Simulation summary

crystal  symmetry  case  theory  net moment change per monovacancy (ΔM_vac) [μB]
LiYMo6Se8  P1, #1  neutral missing selenium atom  r2SCAN  0.00